DFT results

| Formula | Case | Method | Remark | ΔE_B(O 1s, initial state) with respect to the pristine-film O average [eV] | Defect-induced initial-state shift in the O 1s binding energy of the same atom [eV] |
|---|---|---|---|---|---|
| amorphous In-Ga-O with In:Ga = 2:1 | O atom (bonded to 3 In and 1 Ga; 3.85 Å from the defect) at an O vacancy holding one H (charge +1; as H on metal; the missing O was bonded to 2 In and 1 Ga; nearest metals Ga at 1.9 Å, In at 2.0 Å, In at 2.1 Å, Ga at 3.4 Å and In at 3.6 Å) | r2SCAN | not checked against measurements; a learned potential made the glass; without the cell's charged background, about 0.2 eV higher per unit of positive charge; with the core hole its sign may differ | 0.14 | 0.06 |
| a-InGaZnO4 (cooling rate 270 K/ps) | O atom (bonded to 1 Ga and 3 Zn; 3.13 Å from the defect) at an O vacancy (charge +2; the missing O was bonded to 2 In and 2 Zn; nearest metals In at 2.2 Å, In at 2.4 Å, Zn at 2.7 Å, Zn at 2.9 Å and Zn at 3.1 Å) | r2SCAN | not checked against measurements; a learned potential made the glass; without the cell's charged background, about 0.2 eV higher per unit of positive charge; with the core hole its sign may differ | 0.19 | 0.21 |
| amorphous multicomponent oxide with In, Ga and Zn cations in a mole ratio of 4:1:1 | O atom (bonded to 3 In and 1 Zn; to 3 In without the defect; 2.84 Å from the defect) at an O vacancy holding one H (charge -1; as H on metal; the missing O was bonded to 3 In and 1 Ga; nearest metals In at 1.6 Å, In at 1.7 Å, In at 2.5 Å, In at 3.3 Å and In at 3.4 Å) | r2SCAN | not checked against measurements; a learned potential made the glass; it may ionize in a larger cell; metals trap two of the electrons, and in HSE06 such forms are almost never as stable as charge +1; without the cell's charged background, about 0.2 eV higher per unit of positive charge; with the core hole its sign may differ | -0.31 | 0.38 |
| amorphous multicomponent oxide with In, Ga and Zn cations in a mole ratio of 2:1:3 | O atom (bonded to 2 In and 2 Zn; to 1 In and 3 Zn without the defect; 3.40 Å from the defect) at interstitial H (charge -1; as H on metal; nearest metals Zn at 1.6 Å, Zn at 1.9 Å, Zn at 2.1 Å, Zn at 2.3 Å and Zn at 3.0 Å) | r2SCAN | not checked against measurements; a learned potential made the glass; usually not the lowest form at this charge; without the cell's charged background, about 0.2 eV higher per unit of positive charge; with the core hole its sign may differ | -0.93 | 0.09 |
| amorphous multicomponent oxide with In, Ga and Zn cations in a mole ratio of 1:4:1 | O atom (bonded to 2 Ga and 1 Zn; 2.61 Å from the defect) at an O vacancy (charge 0; the missing O was bonded to 1 In and 2 Ga; nearest metals Ga at 1.3 Å, Ga at 1.7 Å, In at 2.5 Å, Ga at 3.1 Å and Ga at 3.4 Å) | r2SCAN | not checked against measurements; a learned potential made the glass; with the core hole its sign may differ | -0.19 | -0.21 |
| amorphous Ga-Zn-O with Ga:Zn = 1:1 | O atom (bonded to 2 Ga and 1 Zn; 2.65 Å from the defect) at an O vacancy (charge +2; the missing O was bonded to 1 Ga and 2 Zn; nearest metals Ga at 1.8 Å, Zn at 2.1 Å, Zn at 2.2 Å, Ga at 3.2 Å and Zn at 3.5 Å) | r2SCAN | not checked against measurements; a learned potential made the glass; without the cell's charged background, about 0.2 eV higher per unit of positive charge; with the core hole its sign may differ | -0.62 | 0.12 |
| amorphous multicomponent oxide with In, Ga and Zn cations in a mole ratio of 2:3:1 | O atom (bonded to 1 In, 1 Ga and 1 Zn; 2.74 Å from the defect) at an O vacancy holding one H (charge +1; as H on metal; the missing O was bonded to 1 In, 2 Ga and 1 Zn; nearest metals Ga at 2.0 Å, Ga at 2.2 Å, Zn at 2.2 Å, In at 2.6 Å and Ga at 2.9 Å) | r2SCAN | not checked against measurements; a learned potential made the glass; includes a lasting rearrangement of the glass; without the cell's charged background, about 0.2 eV higher per unit of positive charge; with the core hole its sign may differ | -0.10 | 0.22 |
| amorphous In-Zn-O with In:Zn = 2:1 | O atom (bonded to 2 In and 2 Zn; 3.85 Å from the defect) at an O vacancy holding one H (charge -1; as H on metal; the missing O was bonded to 3 In and 1 Zn; nearest metals Zn at 1.8 Å, In at 1.8 Å, In at 2.2 Å, Zn at 2.9 Å and In at 3.2 Å) | r2SCAN | not checked against measurements; a learned potential made the glass; it may ionize in a larger cell; metals trap two of the electrons, and in HSE06 such forms are almost never as stable as charge +1; without the cell's charged background, about 0.2 eV higher per unit of positive charge; with the core hole its sign may differ | 0.11 | 0.03 |
| amorphous In-Ga-Zn oxide (In:Ga:Zn = 10:1:1) | O atom (bonded to 1 In, 1 Ga and 1 Zn; 3.47 Å from the defect) at an O vacancy holding two H (charge +2; as one H on metal and a hydroxyl; the missing O was bonded to 3 In; nearest metals In at 1.8 Å, In at 2.3 Å, In at 2.3 Å, In at 3.2 Å and In at 3.6 Å) | r2SCAN | not checked against measurements; a learned potential made the glass; without the cell's charged background, about 0.2 eV higher per unit of positive charge; with the core hole its sign may differ | 0.48 | 0.09 |
| amorphous In-Ga-Zn oxide (In:Ga:Zn = 1:2:1) | O atom (bonded to 2 In and 1 Ga; 3.19 Å from the defect) at interstitial H (charge +1; as a hydroxyl; nearest metals Ga at 2.5 Å, In at 2.7 Å, Zn at 2.7 Å, In at 2.9 Å and Ga at 2.9 Å) | r2SCAN | not checked against measurements; a learned potential made the glass; without the cell's charged background, about 0.2 eV higher per unit of positive charge; with the core hole its sign may differ | 0.02 | -0.15 |
| amorphous multicomponent oxide with In, Ga and Zn cations in a mole ratio of 5:1:6 | O atom (bonded to 2 In and 2 Zn; 2.30 Å from the defect) at an O vacancy holding one H (charge -1; as H on metal; the missing O was bonded to 2 In and 2 Zn; nearest metals In at 1.6 Å, In at 1.9 Å, In at 2.5 Å, Zn at 2.5 Å and Zn at 2.8 Å) | r2SCAN | not checked against measurements; a learned potential made the glass; it may ionize in a larger cell; metals trap two of the electrons, and in HSE06 such forms are almost never as stable as charge +1; includes a lasting rearrangement of the glass; without the cell's charged background, about 0.2 eV higher per unit of positive charge; with the core hole its sign may differ | 0.10 | 0.24 |
| amorphous multicomponent oxide with In, Ga and Zn cations in a mole ratio of 3:1:1 | O atom (bonded to 3 In and 1 Zn; 2.77 Å from the defect) at an O vacancy holding two H (charge 0; as two H on metals; the missing O was bonded to 2 In and 2 Zn; nearest metals Zn at 1.9 Å, In at 2.2 Å, Zn at 2.5 Å, In at 2.5 Å and Zn at 3.0 Å) | r2SCAN | not checked against measurements; a learned potential made the glass; with the core hole its sign may differ | 0.22 | 0.10 |
| amorphous multicomponent oxide with In, Ga and Zn cations in a mole ratio of 2:1:1 | O atom (bonded to 2 Ga and 1 Zn; 3.02 Å from the defect) at an O vacancy holding one H (charge -1; as H on metal; the missing O was bonded to 2 In and 2 Zn; nearest metals Zn at 1.5 Å, Zn at 2.1 Å, In at 2.5 Å, In at 2.5 Å and In at 2.9 Å) | r2SCAN | not checked against measurements; a learned potential made the glass; it may ionize in a larger cell; metals trap two of the electrons, and in HSE06 such forms are almost never as stable as charge +1; includes a lasting rearrangement of the glass; without the cell's charged background, about 0.2 eV higher per unit of positive charge; with the core hole its sign may differ | -0.21 | -0.29 |
| amorphous Ga-Zn-O with Ga:Zn = 5:1 | O atom (bonded to 3 Ga; 3.42 Å from the defect) at an O vacancy holding two H (charge +2; as one H on metal and a hydroxyl; the missing O was bonded to 2 Ga and 2 Zn; nearest metals Ga at 1.8 Å, Zn at 2.2 Å, Ga at 2.3 Å, Zn at 2.5 Å and Ga at 3.2 Å) | r2SCAN | not checked against measurements; a learned potential made the glass; without the cell's charged background, about 0.2 eV higher per unit of positive charge; with the core hole its sign may differ | 0.08 | 0.55 |
| amorphous In-Ga-Zn oxide (In:Ga:Zn = 1:3:2) | O atom (bonded to 1 Ga and 2 Zn; 3.18 Å from the defect) at an O vacancy holding one H (charge -1; as H on metal; the missing O was bonded to 3 Ga; nearest metals Ga at 1.4 Å, In at 2.1 Å, Zn at 2.4 Å, Ga at 3.3 Å and Ga at 3.4 Å) | r2SCAN | not checked against measurements; a learned potential made the glass; metals trap two of the electrons, and in HSE06 such forms are almost never as stable as charge +1; without the cell's charged background, about 0.2 eV higher per unit of positive charge; with the core hole its sign may differ | -0.09 | 0.14 |
| amorphous In-Ga-Zn oxide (In:Ga:Zn = 2:2:1) | O atom (bonded to 1 In and 2 Ga; 2.70 Å from the defect) at interstitial H (charge -1; as H on metal; nearest metals In at 1.8 Å, Ga at 2.7 Å, In at 2.9 Å, Ga at 3.3 Å and Ga at 3.7 Å) | r2SCAN | not checked against measurements; a learned potential made the glass; usually not the lowest form at this charge; includes a lasting rearrangement of the glass; without the cell's charged background, about 0.2 eV higher per unit of positive charge; with the core hole its sign may differ | 0.57 | -0.13 |